Simulation summary

Task: estimate the r2SCAN result for Li$_2$PdAs (Fm-3m).
Answer: ρ 5.96 g cm⁻³, crystal binding energy relative to isolated atoms 3.06 eV/atom and N(E$_F$) 0.314 per eV per atom

Q: What does r2SCAN give for LiCu3Zn2 (P-3m1)?
A: The ρ is 7.43 g cm⁻³, the decomposition energy (negative if stable) is 23 meV per atom, the crystal binding energy relative to isolated atoms is 2.80 eV/atom and the N(E$_F$) is 0.26 per eV per atom.

Task: estimate the r2SCAN result for YCoB$_4$ (Pbam).
Answer: ρ 5.56 g cm⁻³, decomposition energy (negative if stable) -16 meV per atom, crystal binding energy relative to isolated atoms 6.18 eV/atom and N(E$_F$) 0.06 per eV per atom

Q: What does r2SCAN+U give for Li$_2$CoF$_5$ (C2/m)?
A: The ρ is 3.21 g cm⁻³ and the decomposition energy (negative if stable) is 64 meV per atom.

Q: What does r2SCAN give for TiReTc (P4/mmm)?
A: The ρ is 12.48 g cm⁻³, the crystal binding energy relative to isolated atoms is 6.51 eV/atom and the N(E$_F$) is 0.646 per eV per atom.

Q: What does r2SCAN give for KNa2BN2 (I4/mmm)?
A: The ρ is 2.26 g cm⁻³, the decomposition energy (negative if stable) is -36 meV per atom and the crystal binding energy relative to isolated atoms is 3.78 eV/atom.

Task: estimate the r2SCAN result for TiVH$_4$ (P4/mmm).
Answer: ρ 4.15 g cm⁻³, decomposition energy (negative if stable) 2 meV per atom, crystal binding energy relative to isolated atoms 3.53 eV/atom and N(E$_F$) 0.26 per eV per atom

Task: estimate the r2SCAN result for ScHTe (P-6m2).
Answer: ρ 5.75 g cm⁻³, decomposition energy (negative if stable) 14 meV per atom and crystal binding energy relative to isolated atoms 3.93 eV/atom

Q: What does r2SCAN+rVV10 give for KNaH$_2$ (R-3m)?
A: The ρ is 1.51 g cm⁻³, the decomposition energy (negative if stable) is 35 meV per atom and the crystal binding energy relative to isolated atoms is 1.95 eV/atom.

Task: estimate the r2SCAN+rVV10 result for rhodium(III) iodide (C2/m).
Answer: ρ 6.17 g cm⁻³, decomposition energy (negative if stable) -236 meV per atom and crystal binding energy relative to isolated atoms 2.90 eV/atom
In the lab, it shows a density of 6.4 g/cm³.

Task: estimate the r2SCAN result for BaPbSn (P3m1).
Answer: ρ 6.92 g cm⁻³, decomposition energy (negative if stable) 7 meV per atom and crystal binding energy relative to isolated atoms 3.37 eV/atom

Task: estimate the r2SCAN result for chalcopyrite-type copper iron selenide.
Answer: ρ 5.46 g cm⁻³ and crystal binding energy relative to isolated atoms 3.76 eV/atom
When CuFeSe2 (I-42d) is measured, the density is 5.45 g/cm³ (eskebornite, X-ray density).

Q: What does r2SCAN give for CaLa$_3$Si$_2$I$_4$ (Pm)?
A: The ρ is 5.06 g cm⁻³, the decomposition energy (negative if stable) is 99 meV per atom, the crystal binding energy relative to isolated atoms is 4.16 eV/atom and the N(E$_F$) is 0.29 per eV per atom.

Q: What does r2SCAN+rVV10 give for HgIn2Se4 (I-4)?
A: The ρ is 6.20 g cm⁻³, the decomposition energy (negative if stable) is -22 meV per atom and the crystal binding energy relative to isolated atoms is 2.98 eV/atom.
As measured, it has a density of 6.26 g/cm³ (defect chalcopyrite, 298 K).

Q: What does r2SCAN give for HfTiH$_3$ (Cmme)?
A: The ρ is 8.23 g cm⁻³, the decomposition energy (negative if stable) is 12 meV per atom, the crystal binding energy relative to isolated atoms is 4.11 eV/atom and the N(E$_F$) is 0.43 per eV per atom.

Q: What does r2SCAN give for Tl2AgCuI4 (I-42m)?
A: The ρ is 6.79 g cm⁻³, the decomposition energy (negative if stable) is 26 meV per atom and the crystal binding energy relative to isolated atoms is 2.48 eV/atom.

Q: What does r2SCAN give for CaTl$_3$ (I4/mmm)?
A: The ρ is 9.55 g cm⁻³, the crystal binding energy relative to isolated atoms is 2.35 eV/atom and the N(E$_F$) is 0.483 per eV per atom.

Q: What does r2SCAN give for K3VO4 (Pmn21)?
A: The ρ is 2.40 g cm⁻³, the decomposition energy (negative if stable) is 45 meV per atom and the crystal binding energy relative to isolated atoms is 4.65 eV/atom.

Task: estimate the r2SCAN result for PdPbSb (F-43m).
Answer: ρ 9.72 g cm⁻³, crystal binding energy relative to isolated atoms 3.38 eV/atom and N(E$_F$) 0.72 per eV per atom

Task: estimate the r2SCAN+rVV10 result for KNaLuF$_5$ (P-1).
Answer: ρ 4.72 g cm⁻³, decomposition energy (negative if stable) 48 meV per atom and crystal binding energy relative to isolated atoms 5.10 eV/atom

Task: estimate the rev-vdW-DF2 result for La2GeI2 (R-3m).
Answer: ρ 5.42 g cm⁻³ and decomposition energy (negative if stable) -10 meV per atom

Task: estimate the r2SCAN result for rock-salt lithium bromide (Fm-3m).
Answer: ρ 3.50 g cm⁻³, decomposition energy (negative if stable) 7 meV per atom and crystal binding energy relative to isolated atoms 3.19 eV/atom
In the lab, LiBr (Fm-3m) shows a density of 3.46 g/cm³ (theoretical density) and a cohesive energy of 3.1 eV per atom (rock salt).

Q: What does r2SCAN+rVV10 give for tetragonal potassium hexafluoroantimonate (P4$_2$/mcm)?
A: The ρ is 3.55 g cm⁻³ and the crystal binding energy relative to isolated atoms is 3.93 eV/atom.
In the lab, KSbF6 (cubic, Ia-3) shows a density of 3.457 g/cm³.

Q: What does r2SCAN give for ScBeSiAs (P4/nmm)?
A: The ρ is 4.16 g cm⁻³, the crystal binding energy relative to isolated atoms is 4.42 eV/atom and the N(E$_F$) is 0.166 per eV per atom.

Q: What does optB86b-vdW give for TlIn$_2$Br$_3$ (Cmcm)?
A: The ρ is 5.76 g cm⁻³ and the decomposition energy (negative if stable) is 6 meV per atom.

Task: estimate the r2SCAN result for Ca$_2$BN$_2$Cl (R-3m).
Answer: ρ 2.44 g cm⁻³, decomposition energy (negative if stable) -48 meV per atom and crystal binding energy relative to isolated atoms 5.29 eV/atom
As measured, Ca2BN2Cl (orthorhombic) has a density of 2.523 g/cm³ (from X-ray cell).

Task: estimate the r2SCAN+D4 result for mercuric fluoride (Fm-3m).
Answer: ρ 9.35 g cm⁻³ and decomposition energy (negative if stable) -224 meV per atom

Q: What does r2SCAN+rVV10 give for cesium germanium chloride (Cmc2$_1$)?
A: The ρ is 3.37 g cm⁻³, the decomposition energy (negative if stable) is -16 meV per atom and the crystal binding energy relative to isolated atoms is 3.35 eV/atom.
In the lab, CsGeCl3 (hexagonal) shows a density of 3.15 g/cm³ (298 K).

Q: What does r2SCAN give for marcasite iron ditelluride (Pnnm)?
A: The ρ is 8.13 g cm⁻³, the decomposition energy (negative if stable) is 25 meV per atom and the crystal binding energy relative to isolated atoms is 3.13 eV/atom.
Experimentally, FeTe2 (Pnnm) has a density of 8.094 g/cm³ (300 K) and a cohesive energy of 3.02 eV per atom (atomization enthalpy at 298 K, from formation enthalpy).

Task: estimate the r2SCAN result for NbFe$_2$B$_4$ (Immm).
Answer: ρ 6.77 g cm⁻³, decomposition energy (negative if stable) 25 meV per atom, crystal binding energy relative to isolated atoms 6.24 eV/atom and N(E$_F$) 0.32 per eV per atom

Task: estimate the r2SCAN result for RbLiCdO$_2$ (C2/m).
Answer: ρ 4.85 g cm⁻³, decomposition energy (negative if stable) 0 meV per atom and crystal binding energy relative to isolated atoms 3.29 eV/atom

Q: What does r2SCAN give for CuAu-type NaBi?
A: The ρ is 6.82 g cm⁻³, the decomposition energy (negative if stable) is -45 meV per atom, the crystal binding energy relative to isolated atoms is 2.07 eV/atom and the N(E$_F$) is 0.33 per eV per atom.
In experiments on it, the density is 6.65 g/cm³ (X-ray).